Q: What does HSE give for platinum on the scandium site in ordered Sc0.125Al0.875N in Cm, No. 8 (atomically ordered alloy)?
A: The nearest-neighbor Pt-N distance (charge state +3) is 1.90 Å, the off-center distance of the Pt dopant, charge state +3 is 0.11 Å, the nearest-neighbor Pt-N distance (charge state +2) is 1.95 Å, the off-center distance of the Pt dopant, charge state +2 is 0.13 Å, the nearest-neighbor Pt-N distance (charge state +1) is 2.00 Å and the off-center distance of the Pt dopant, charge state +1 is 0.06 Å.

Q: What does GGA-PBEsol give for hafnium-doped wurtzite Al0.75Sc0.25N (6.25% of the cation sites) with 2.08% compensating cation vacancies (Al32Sc12Hf3N48 SQS (one configuration), (0001) film strained biaxially by -3%, homogeneous +P to -P or reverse switching through the layered hexagonal structure) (remark: the same calculation in r2SCAN+rVV10 missed its lab check; real films switch at far lower fields)?
A: The intrinsic coercive field from max. dE/dP along the path, forward switching is 28.5 MV/cm and the Ec (intrinsic, max. path slope, backward) is 29.1 MV/cm.

Task: estimate the r²SCAN result for an O atom (bonded to 2 In and 1 Ga; 3.60 Å from the defect) at an O vacancy (charge +2; the missing O was bonded to 3 Ga; nearest metals Ga at 2.2 Å, Ga at 2.5 Å, Ga at 2.6 Å, Ga at 2.8 Å and Ga at 3.1 Å) in amorphous indium-gallium oxide (2:1 In:Ga) (remark: such values missed their lab check; a learned potential made the glass; the structure isn't a minimum in HSE06).
Answer: electric quadrupole coupling constant C_Q of the O-17 nucleus 4.98 MHz and quadrupolar asymmetry parameter ηQ 0.59

Q: What does HSE06 ΔSCF on r²SCAN geometries give for an O atom (neighbours Zn at 2.06 Å (which has 4 O), In at 2.12 Å (5 O), In at 2.17 Å (6 O), In at 2.37 Å (6 O)) in amorphous indium-zinc oxide (2:1 In:Zn) (sample 6, generated by quenching, no defect introduced) (remark: not checked against measurements; a learned potential made the glass)?
A: The ΔBE(O 1s) relative to the O mean in the defect-free film is -0.44 eV.

Task: estimate the ωB97M-V//ωB97X-D3(BJ) result for gaseous BMe2(acac) (name: (acetylacetonato)dimethylborane).
Answer: C 2p contribution to the orbital from which the electron is removed in vertical ionisation 57 %, O 2p contribution to the orbital from which the electron is removed in vertical ionisation 32 % and RMS radius of the vertically ionized orbital 2.0 Å

Task: estimate the r²SCAN result for an O atom (bonded to 3 In; 3.38 Å from the defect) at an O vacancy (charge +2; the missing O was bonded to 4 In; nearest metals In at 2.1 Å, In at 2.4 Å, In at 2.4 Å, In at 2.7 Å and In at 3.6 Å) in amorphous In-Ga-Zn oxide (In:Ga:Zn = 10:1:1) (remark: not checked against measurements; a learned potential made the glass; without the cell's charged background, about 0.2 eV higher per unit of positive charge; with the core hole its sign may differ).
Answer: initial-state O 1s core-level binding energy shift relative to the O average in the defect-free film 0.20 eV and initial-state O 1s core-level binding energy shift relative to the same atom in the defect-free structure 0.04 eV

Task: estimate the harmonic transition-state theory on r²SCAN+rVV10//rev-vdW-DF2 result for the reaction Ir(EtCp)(chd)* + O* → Ir(EtCp)* + cyclo[CH(O)CHCH2CH2CHCH]* on Ir(100) (chd: 1,3-cyclohexadiene) (remark: the same calculation in rev-vdW-DF2 missed its lab check on barriers; the path may rise further; only an estimate, as no saddle converged).
Answer: log10 of the reverse rate coefficient in s⁻¹ per surface site at 300 °C, for unit coverages of the reacting species -34.0

Q: What does r²SCAN give for substitutional P at the Al site of the Σ5 (210)[001] symmetric tilt grain boundary in CsCl-type NiAl (one segregated atom for every 0.73 nm² of boundary) (remark: not checked against measurements)?
A: The minimum segregation energy over all sites, relative to a substitutional site in bulk NiAl (negative if bound) is -1.06 eV.